First-principles data

Ba₃GaO in #221 by WC (remark: without LO-TO splitting) -> maximum zone-center phonon frequency (no LO-TO splitting) 183 cm^-1